HSE06 hybrid DFT gives substitutional Ta on the Ge site (TaGe) in zinc blende GeSi [F-43m, #216] (remark: unreliable, as a larger cell changes the relaxation energy greatly) an average vibrational quantum for electron capture by a centre of charge 0 of 32 meV.
HSE06 hybrid DFT predicts that substitutional Rh (RhSi) in diamond cubic elemental silicon (remark: unreliable, as a larger cell changes the relaxation energy greatly) has an average vibrational quantum for electron capture by a centre of charge +1 of 35 meV.
r2SCAN with HSE06 band edges predicts that substitutional Rh on the Ga site (RhGa) in zinc blende gallium monoarsenide (remark: unreliable, as a larger cell changes the relaxation energy greatly) has a mean phonon energy ħω for hole capture at q = -1 of 21 meV.
DD-RSH-CAM predicts that substitutional Ta on the B site (TaB) in c-boron monophosphide (remark: a charge may not be stable; unreliable, as a larger cell changes the relaxation energy greatly) has an average vibrational quantum for electron capture by a centre of charge +1 of 26 meV.
r2SCAN with HSE06 band edges predicts that interstitial Ta in diamond-cubic Ge [Fd-3m] (remark: an unsure finite-size correction; a lower state may be missing; unreliable, as a larger cell changes the relaxation energy greatly; this method missed its lab check on levels) has a mean phonon energy ħω for hole capture at q = 0 of 20 meV.
DD-RSH-CAM predicts that substitutional Co on the Ge site (CoGe) in tetragonal GeSi3 [P-4m2, #115] (atomically ordered alloy) (remark: unreliable, as a larger cell changes the relaxation energy greatly; this method missed its lab check on levels) has an average vibrational quantum for electron capture by a centre of charge 0 of 31 meV.